We ran PBEsol ΔSCF on r²SCAN+rVV10 geometries on a surface Ru atom (bonded to 6 Al and 4 Ru, and to 2 C of the adsorbate; 0.1 Å above the adsorbate-free surface's top heavy atom; one of 2 alike) beside intact adsorbed HfCp(NMe2)3 on clean RuAl(110) slab (coverage 1.00 per nm²) (remark: its lab check passed, but had no case like this; partly dissociated, with a bond stretched by over 18%; at best metastable, as a reacted form is lower) and found that its Ru 3d5/2 BE shift from the substrate signal is 0.23 eV.